Formula	Space group	System	Functional	Remark	Result
tetragonal YU<sub>2</sub>O<sub>7</sub>	No. 79	-	r2SCAN meta-GGA	-	D<sub>calc</sub> 9.12 g/cm³; energy relative to competing phases 127 meV/atom; cohesive energy per atom 6.94 eV/atom
NbAs	I41md	(103) surface	the study of adsorption in HSE06 (starting from r2SCAN's structures)	-	H adsorption energy (HSE06) -0.83 eV
orthorhombic Tb<sub>3</sub>GaS<sub>2</sub>	No. 71	-	HSE06 hybrid DFT	4f levels left out	theoretical band gap 0.0 eV
trigonal BaSr<sub>2</sub>O<sub>3</sub>	No. 164	-	r2SCAN+rVV10	-	magnetic moment 0.0 μB/atom
tetragonal SrPdGe<sub>3</sub>	No. 107	-	r2SCAN meta-GGA	-	enthalpy of formation -0.6 eV/atom
monoclinic Sr<sub>2</sub>Ru<sub>3</sub>O<sub>10</sub>	No. 12	-	r2SCAN+rVV10	-	modulus of rigidity (G) 29 GPa; Young's modulus (Y) 76 GPa
ZrMoN	P4/nmm	compare: mixture	PBEsol against the same mixture relaxed again	-	energy above the competing phase assemblage at the GGA-PBEsol level 27 meV/atom
triclinic Li<sub>4</sub>As<sub>2</sub>O<sub>7</sub>	No. 2	-	DD-r2SCANH with spin-orbit coupling	-	DD-r²SCANH E<sub>g</sub>(min. direct) − E<sub>g</sub>(fundamental) 0.05 eV
monoclinic KCu<sub>3</sub>Te<sub>2</sub>	No. 12	-	r2SCAN+rVV10	-	enthalpy of formation -0.4 eV/atom
orthorhombic Sr<sub>2</sub>LaGaO<sub>5</sub>	No. 33	-	r2SCAN meta-GGA	-	magnetic moment 0.0 μB/atom
orthorhombic GdMnAl<sub>4</sub>	No. 63	-	r2SCAN meta-GGA	-	modulus of rigidity (G) 51 GPa; Young's modulus (Y) 127 GPa
monoclinic Cu<sub>2</sub>CdGeTe<sub>3</sub>S(010) slab	No. 8	-	r2SCAN+rVV10	-	surface energy γ 0.6 J/m^2
Mg3SeS2	Cc	-	the RPA on the rivals' mixture (on r2SCAN's orbitals)	-	RPA energy relative to competing phases 39 meV/atom
tetragonal Ba<sub>3</sub>Hf<sub>2</sub>Se<sub>7</sub>	No. 139	-	r2SCAN meta-GGA	-	modulus of rigidity (G) 28 GPa; Young's modulus (Y) 73 GPa
monoclinic NbW<sub>4</sub>(20-1) slab	No. 12	-	r2SCAN meta-GGA	-	surface energy γ 3.6 J/m^2
cubic Sr<sub>16</sub>Co<sub>7</sub>InNb<sub>8</sub>O<sub>48</sub>	No. 225	-	r2SCAN+U	-	modulus of rigidity (G) 112 GPa; Young's modulus (Y) 278 GPa